Calculated properties

Calculations on ScGaB2O6 (R-3, No. 148) with AMSET without the carriers' screening of phonons (r2SCAN's bands fitted to HSE06's, with spin-orbit coupling) yield an AMSET-calculated electron mobility μe at 900 K of 0.0 cm² V⁻¹ s⁻¹, an AMSET power factor at 900 K and optimal electron doping of 1.8 μW/(cm K²), a Seebeck coefficient calculated with AMSET at 900 K and an electron concentration of 10¹⁹ cm⁻³ of -622 uV/K, a peak n-type ZT at 900 K with an assumed lattice thermal conductivity of 0.16, an electron mobility μe at 900 K along the second-highest-mobility axis (AMSET) of 0.0 cm² V⁻¹ s⁻¹ and a polar optical phonon scattering rate of electrons in the pure crystal at 900 K of 1234.2 per ps.
With HSE, we obtain for In2Sr2O5 (Pbcm, No. 57) a theoretical band gap Eg of 3.18 eV.
Calculations on Ga5As3S3 (Cm, No. 8) (temperature: 300, grain: 20) with Boltzmann equation in r2SCAN+rVV10 yield a r2SCAN BTE lattice thermal conductivity at 300 K, averaged over x, y and z of 13.01 W/m·K, a minimum over directions of the lattice thermal conductivity κl at 300 K from r2SCAN Boltzmann transport of 11.42 W/m·K, a lattice thermal conductivity anisotropy ratio κ_max/κ_min at 300 K (BTE, r2SCAN) of 1.23, a mean phonon Γ/ω at 300 K (r2SCAN BTE) of 0.69 %, a proportion of κL due to wave-like phonon tunnelling at 300 K (Boltzmann equation, r2SCAN) of 0.73 % and a direction-averaged lattice thermal conductivity κL for 20 nm grains at 300 K from dispersion-corrected r2SCAN of 2.47 W/m·K.
Calculations on Y5Se5S2 (C2/m, No. 12) with r2SCAN+rVV10 yield a magnetic moment per atom of 0.00 μB/atom.
With r²SCAN, we obtain for Ga2Co3La (P6/mmm, No. 191) a largest atomic magnetic moment of 1.81 μ_B, a magnetization of 0.00 T, an absolute spin polarisation at the Fermi level of 0.00 % and an energy by which FM order is favored over the best competing order of -13 meV per magnetic atom.
With strained cells' levels (r2SCAN, without spin-orbit coupling), we obtain for Al2S3 (R-3c, No. 167) a valence-band deformation potential of 1.8 eV.
With r²SCAN, we obtain for Pr5As4S (I4/m, No. 87) a ρ of 6.25 g/cm³, an energy above the convex hull of competing phases of 0 meV/atom and a density of states at the Fermi level of 0.20 per eV per atom.
With r2SCAN+rVV10, we obtain for the (011) Ag2RbAsS4 surface (I222, No. 23) a surface energy σ of 0.33 J/m^2.